Simulation summary

Calculations on a Si atom (bonded to 1 O at 1.66 Å and 3 Si at 2.33 to 2.47 Å; 1.4 Å from the defect's centre; 0.3 Å into the amorphous SiO2 from the interface) at an O vacancy (charge 0; 1.4 Å into the amorphous SiO2 from the interface) in a stack of SiO$_2$/Si(001) (model 2) with PBEsol ΔSCF on HSE06 geometries (remark: atoms' shifts narrowly missed their lab check; one small model of the interface; the frozen core made Si's shifts 12% too large in test molecules) yield a Si 2p chemical shift relative to the same atom in the absence of the defect of -0.56 eV, a Si 2p initial-state shift referenced to the same atom without the defect of -0.24 eV and a screening part of the defect-induced Si 2p core-level shift (same atom, with vs. without the defect) of -0.32 eV.